Computed values

Crystal  Space group  Functional  Result
LiAgRuCl6  P-31c  DFT (r2SCAN)  formation energy -1.0 eV/atom
Ca3Si5  Fdd2  DFT (r2SCAN)  electrons per atom (filled shells, Si 3p) 3.4; band centre from the Fermi level (filled shells, Si 3p) -2.93 eV